DFT results

Crystal	Space group	Case	observed	Method	Remark	Computed band gap [eV]
CoPdPt6Ge4	Pm	-	-	MS-PBEl	-	0.0
BaNiSn	C2/m	-	-	LDA	-	0.0
ordered Hf0.5Ti0.5V3	P4mm	(1,1) superlattice	-	HISS	doubtful: it relaxed to a cell whose proportions differ from the given one's by over 8%	0.0
Zr3Ti3CN2	P-31m	(2,2) superlattice	-	HSE06	-	0.0
La2Au8InAg	P-4m2	2 + 2 superlattice	-	mTASK	-	0.0
Al6BiSbTe4	P4/mmm	(1,1) superlattice	-	BLYP	-	0.0
Nb2C	P-3m1	-	NbC0.5 (alloy, orthorhombic): band gap 0 eV (a metal, no gap)	r2SCAN	-	0.0
HfZrO4	P21	2 + 2 superlattice	-	rSCAN	-	4.1
Te2As2S	-	isolated sheet, 2L, θ = 180°, Te atop S	-	sX-LDA	-	1.0
CoCuF4	P-421m	2 + 2 superlattice	-	PBEsol	-	0.0
InAl2NAsP	Pm	1 + 1 superlattice	-	HSE12s	-	0.3
Mg2RuAg	P4/mmm	-	-	HSE06	-	0.0
Zn2Cd2SSeTe2	P-4	(2,2) superlattice	-	M11	-	6.3
Pb2Bi2S5	-	isolated sheet, bilayer, one layer rotated by 180°, S over deeper-lying S	-	HSE06	-	1.3
Zr2Mn2Co2SnPb	P-4m2	(1,1) superlattice	-	TM	not the ground state; doubtful: the cells may be in different spin or electronic states, so their differences needn't come from the stated change	0.0
Tl2Al2P2SbAs	Pmm2	1 + 1 superlattice	-	HSE06	-	0.6
Pb2CdSnSe2S2	Pm	(3,3) superlattice	-	PBEsol	-	0.0
PdAg2Au2	Pmmm	(1,1) superlattice	-	optB86b-vdW	-	0.0
SrCaAg2P2	P-3m1	-	-	PBEsol	-	0.2
CsKNbVN4	Pmm2	(2,2) superlattice	-	rMGGAC	-	1.6
HfZrRh2Pd2Ag2	Pmmm	(1,1) superlattice	-	SCAN	-	0.0
ZnSe	-	-	band gap 2.69 eV (direct)	DD-r²SCANH	-	2.8
CdZn5Se3S3	R3	2 + 2 superlattice	-	PBEsol	-	1.2
BSe	-	sheet, two layers, turned 180°, Se over a hollow	-	MS-B86bl	-	2.7
AsTeS2	P1	-	-	HSE06	-	1.4
PdB	Pnma	-	-	AM05	-	0.0
Hf2Zr2C2SeS	P-6m2	1 + 1 superlattice	-	HSE06	-	0.0
rock-salt PbSe	Fm-3m	-	band gap 0.27 eV (cubic, 300 K)	GW (G0W0@r²SCAN)	-	0.7
Ta5Mn	Cmmm	-	-	AM05	-	0.0
YLu	P-6m2	(3,3) superlattice	-	optB88-vdW	-	0.0
MgHf2	R-3m	-	-	HSE03	-	0.0
TiNb	P-3m1	(2,2) superlattice	-	HSE06	-	0.0